DFT results

PBEsol gives the (010) surface of Au5Cu (space group Amm2) (8.5 Å film) an electron work function of 5.10 eV.